Computed values

- gallium(III) nitride, nitrogen-site vacancy (V_N), charge 0, spin 1/2, about Cs symmetry, nucleus: Ga with 3 N at 1.95 to 2.00 Å, 3.16 Å from the atom with the most spin, mean of 2 alike: DFT-HSE06 (remark: the isotropic part lacks core polarization) gallium-69 contact hyperfine constant 711 MHz, ⁶⁹Ga anisotropic hyperfine parameter b (A∥ = a + 2b) 31.9 MHz
- β-Ga2O3 [C2/m], Ge on Ga's site next to a vacancy of Ga, charge -1, spin 1/2, on the Ga site with 4 O at a mean 1.84 Å and the Ga site with 4 O at a mean 1.84 Å, about Cs symmetry, nucleus: Ga with 6 O at 1.91 to 2.05 Å, 2.05 Å from the atom with the most spin, mean of 2 alike: DFT-HSE06 (remark: this charge is never the stable one; the isotropic part lacks core polarization) gallium-69 contact hyperfine constant -84.5 MHz, ⁶⁹Ga anisotropic hyperfine parameter b (A∥ = a + 2b) 1.30 MHz
- InGaZnO4 [P2/m], Ag on Ga's site, Ga and Zn ordered in rows, charge +1, spin 1/2, about Cs symmetry, nucleus: Ga with 5 O at 1.89 to 2.14 Å, 2.14 Å from the atom with the most spin: DD-PBE0 on HSE06 geometries (remark: the isotropic part lacks core polarization) gallium-69 contact hyperfine constant -45.5 MHz, ⁶⁹Ga anisotropic hyperfine parameter b (A∥ = a + 2b) -0.38 MHz